First-principles data

Crystal; Symmetry; Theory; Result
(1 3 0) orthorhombic Ti₃SnO surface; Cmcm; PET-MAD; MLIP molecular adsorption energy of NH₃ (MLIP-relaxed structures) -1.13 eV
palmierite-type Pb₃V₂O₈; -; r²SCAN; ε_elec from r2SCAN 5.45
Ti16AlSi31; C2; r²SCAN; theoretical Eg 0.0 eV
orthorhombic HfTi₂N₄; Cmcm; r²SCAN; "rigidity modulus 169 GPa; Young's modulus (Y) 418 GPa"